DFT results

Formula, Case, Method, Remark, "O 1s binding energy shift in the initial-state approximation, relative to the O mean in the pristine film [eV]", Initial-state O 1s core-level binding energy shift relative to the same atom in the defect-free structure [eV]
glassy InGaZnO4, "O atom (bonded to 1 In, 2 Ga and 1 Zn; 2.98 Å from the defect) at an O vacancy (charge 0; the missing O was bonded to 1 In, 1 Ga and 1 Zn; nearest metals Zn at 1.7 Å, Ga at 1.7 Å, In at 2.5 Å, Ga at 2.6 Å and In at 2.9 Å)", r2SCAN, not checked against measurements; a learned potential made the glass; includes a lasting rearrangement of the glass; with the core hole its sign may differ, 0.25, 0.29